Calculated properties

Within r2SCAN+rVV10, a freestanding (110)-oriented tetragonal HfO₂ (P42/nmc) thin film with a thickness of 6 cation layers (indices referred to a 3.6 × 3.6 × 5.2 Å cell, 1 × (2 N substituting for 3 O) per 26 Å² surface cell on each side) (remark: not checked against measurements; it may have no barrier to the lower form; only metastable) is found to have an average Bader charge per cation in cation layer 1 from each surface, both sides averaged of 2.46 e, an average Bader charge per cation in cation layer 2 from each surface, both sides averaged of 2.58 e and an average Bader charge per cation in cation layer 3 from each surface, both sides averaged of 2.66 e.